DFT results

[DFT (r2SCAN)] VRu [P4/nmm]: phonon-limited resistivity at 300 K = 25.8 μΩ cm
[hybrid DFT (HSE06)] MgPb2Sn2Te5 [Imm2]: calculated smallest direct gap = 0.886 eV
[r²SCAN+SOC] La3Au2Zn [P4/mmm]: density of states within about 0.4 eV of the Fermi level = 0.815 states/eV per atom
[DFT-PBEsol] L12 VRh3: electron-phonon coupling constant λ = 0.298, electrons' mean free path at 300 K = 10.06 nm
[hybrid DFT (HSE06)] Al2NP [Pmn21], (001) biaxial strain, ε = +1.5%: calculated band gap = 1.06 eV
[DFT-PBEsol] CsNiH [Cmcm]: volume = 21.9 Å³/atom
[PET-OMAD-S+D3(BJ) (machine-learned potential)] Li2Nb2Se3S [P3m1], uniaxially strained by -3% along [11-20] (remark: without LO-TO splitting): top optical phonon = 413 cm-1
[hybrid DFT (HSE06)] trigonal barium disilicide, (10-10) biaxial strain, ε = +0.75%: density of states within about 0.2 eV of the Fermi level = 0.196 states/eV per atom, mean Fermi velocity = 6.072 10⁵ m/s, energy relative to the unstrained cell = 0.933 meV/atom, mean in-plane stress, positive in tension = 0.814 GPa
[PBEsol+D3(BJ)] BaZnO2 [P3121]: energy of formation = -2.19 eV/atom
[DFT-PBEsol] HfTi3N4 [Pmmm]: density of states within about 0.2 eV of the Fermi level = 0.378 states/eV per atom
[DFT (r2SCAN)] Ti2TaRh [P4/mmm]: energy of formation = -0.47 eV/atom
[DFT (r2SCAN)] MnRhBi [F-43m]: volume = 20.4 Å³/atom